Computed values

* a-Ga-Zn-O (cation ratio Ga:Zn = 1:2), 13 non-hydroxyl O atoms (those within 4 Å of the defect) at interstitial H (charge -1; as a hydroxyl; nearest metals Ga at 2.3 Å, Ga at 2.5 Å, Ga at 2.5 Å, Zn at 3.0 Å and Zn at 3.5 Å): r2SCAN (remark: not checked against measurements; a learned potential made the glass; metals trap two of the electrons, and in HSE06 such forms are almost never as stable as charge +1; without the cell's charged background, about 0.2 eV higher per unit of positive charge) site-averaged initial-state O 1s CLBE shift relative to the same sites without the defect -0.12 eV
* a-In-Zn-O (cation ratio In:Zn = 2:1), H atom (of a hydroxyl; nearest O at 0.979 and 2.22 Å; its O has Zn at 1.96 Å (which has 4 O), Zn at 2.06 Å (4 O), In at 2.24 Å (5 O)) at interstitial H (charge -1; as a hydroxyl; nearest metals Zn at 2.2 Å, In at 2.3 Å, In at 2.4 Å, In at 2.6 Å and Zn at 2.7 Å): HSE06 on r2SCAN geometries (remark: such values missed their lab check, which had only other elements; a learned potential made the glass; it may ionize in a larger cell; metals trap two of the electrons, and in HSE06 such forms are almost never as stable as charge +1; includes a lasting rearrangement of the glass) ²H quadrupole coupling C_Q (eQV_zz/h) 0.257 MHz, quadrupole asymmetry parameter η 0.08
* N on O's site near the interface of amorphous HfO2 on amorphous SiO2, 1.3 Å into the amorphous HfO2 from interface 1, at a site bonded to 3 Hf, Fermi level at the VBM of amorphous HfO2, against N2 molecules and O2 molecules: r2SCAN (remark: one site in one model; includes a wider rearrangement of the stack; not checked against measurements) defect formation energy in charge state +2 2.47 eV
* bare monoclinic ZrO2(-111), ordered monolayer of the phosphonic acid C11H25O4P (R-PO(OH)2 → RPO3H* + H*, R = 11-hydroxyundecyl, H* on a surface anion), 2.25 molecules per nm², 1 per cell: optB88-vdW on rev-vdW-DF2 geometries (remark: not checked against measurements; protons moved, so the layer isn't quite the equation's product) per-molecule reaction energy ΔE$_r$ (from the uncoated surface and gaseous reactant, ΔE$_r$ < 0 favorable) -4.60 eV